HSE gives an arsenic vacancy next to arsenic-site carbon in GaAs (gallium monoarsenide) (charge -1, spin 1/2, about C1 symmetry, nucleus: As with 4 Ga at 2.44 to 2.51 Å, 2.48 Å from the atom with the most spin) (remark: this charge is never the stable one; the isotropic part lacks core polarization; in a test radical the isotropic part was over 25% off the all-electron value) an isotropic ⁷⁵As hyperfine coupling a of 122 MHz and an axial ⁷⁵As hyperfine coupling b (A∥ = a + 2b) of 18.2 MHz.